Simulation summary

The reaction C3H9Si* + H2 → C3H10Si + H* at a full inhibitor layer of (dimethylamino)trimethylsilane (bound by SiMe3(NMe2) + H* → SiC3H9* + C2H7N; 2.0 per nm²) on β-phase Si3N4(0001) covered by 6.0 OH and 6.0 NH per nm² (1.50 nm² of surface per supercell) was studied in r²SCAN+rVV10 (remark: this method missed its lab check on layers' densities and losses; the slab has a lower form), where its energy barrier with respect to the adsorbed state equals 2.62 eV, its transition-state energy referenced to the reactants at infinite separation equals 2.60 eV, its final-state energy with products adsorbed, relative to reactants at infinite separation equals 0.98 eV, its E(separated products) − E(separated reactants) equals 1.42 eV and its desorption energy of the gaseous by-product equals 0.44 eV.
interstitial Mo in amorphous La2O3 (+5 charge state, Fermi level at the middle of the gap, averaged over supercells using the most stable site in each) was studied in HSE06 on r²SCAN geometries (remark: not checked against measurements; a learned potential made the glass; the glass settled further in some cells; this method may prefer other sites), where its insertion energy relative to an isolated Mo atom equals -6.06 eV.
H_i-Hf_Al in sapphire (Al2O3) (charge -2, C1 symmetry, local vibrational mode: the 2nd highest of 3) was studied in RPBE at r²SCAN's lattice, where its ω_harm equals 1736 cm⁻¹.
Within transition-state theory on rev-vdW-DF2//r²SCAN+rVV10, HfCl4 adsorbed on a full inhibitor layer of aniline (bound by aniline + OH* → C6H6N* + H2O; 4.3 per nm²) on non-crystalline InGaZnO4 with 6.9 surface OH groups per square nanometer (at a gas pressure of 10 Pa, in a 1.16 nm² simulation cell) (remark: not checked against measurements; one patch of a glass that a learned potential made; the slab has a lower form; with estimated vibrations) is found to have a lg θ_eq for molecular adsorption at 250 °C, with no reactions considered of -9.2.
Within B2GP-PLYP-D3(BJ)//ωB97X-D3(BJ), the gas-phase dissociation GeMe2Br → GeMe2 + Br (remark: not checked against measurements; a structure keeps a stray imaginary mode) is found to have a dissociation energy at 0 K of 2.60 eV.
Within transition-state theory on rev-vdW-DF2//r²SCAN+rVV10, H2 adsorbed on a full inhibitor layer of 2,2,6,6-tetramethyl-3,5-heptanedione (enol) (bound by Hthd + OH* → C11H19O2* + H2O; 1.4 per nm²) on amorphous SiO2 with 4.1 OH per nm² (1.45 nm² cell, gas at 10 Pa) (remark: r2SCAN+rVV10 missed its lab check on layers' densities and losses; one patch of a glass that a learned potential made; the reference surface relaxed to a lower form; the slab has a lower form) is found to have a lg θ_eq for molecular adsorption at 250 °C, with no reactions considered of -8.7.
Within harmonic transition-state theory on optB88-vdW//rev-vdW-DF2, cyclo[C(CH2CH3)(SiH)CHCHCHCH]* decomposition to adsorbed ethylcyclopentadienyl and SiH* over Si-terminated CoSi2(111) (remark: the same calculation in rev-vdW-DF2 missed its lab check on barriers; the barrier may be too low, as DFT didn't follow the whole path) is found to have a base-10 logarithm of the forward reaction rate constant in s⁻¹ at 200 °C of 5.3, a base-10 logarithm of the forward reaction rate constant in s⁻¹ at 300 °C of 6.5, a base-10 logarithm of the forward reaction rate constant in s⁻¹ at 400 °C of 7.4 and a common logarithm of the rate constant of the back reaction in s⁻¹ per site, at 300 °C and unit coverages of 7.3.
Within r²SCAN+rVV10, bis(dimethylamino)dimethylsilane adsorbed on bare Ru(0001) (1.01 nm² cell) is found to have a nearest-neighbor distance from the molecule's N to surface Ru of 2.30 Å, a largest Si-N bond stretch on adsorption of 4 % and an adsorbate net charge from Bader analysis of 0.05 e.
the reaction cyclo[CH2CH2CH2CH2CH]* → cyclo[CH2CH2CH2CHCH]* + H* on Si-terminated NbSi2(10-12) was studied in optB88-vdW//rev-vdW-DF2 (remark: the same calculation in rev-vdW-DF2 missed its lab check), where its forward activation barrier from the adsorbed reactant equals 1.16 eV.
Within hybrid DFT (HSE06), LaCuGe2 (Cmcm, orthorhombic) (r2SCAN-optimized geometry with lattice parameters c < a < b) is found to have an average Fermi velocity of 8.13 ×10⁵ m/s.
Within r²SCAN-D4//ωB97X-D3(BJ), the gas-phase dissociative ionization e⁻ + HfCp2 → HfCp + Cp⁺ + 2 e⁻ (remark: not checked against measurements; a ground state's spin is unsure) is found to have a thermodynamic energy threshold E_thr at 0 K of 12.85 eV.
Within B2GP-PLYP-D3(BJ)//ωB97X-D3(BJ), the gas-phase dissociative ionization e⁻ + GeH2(vinyl) → GeH2 + C2H3⁺ + 2 e⁻ (remark: not checked against measurements) is found to have a thermodynamic energy threshold E_thr at 0 K of 11.19 eV.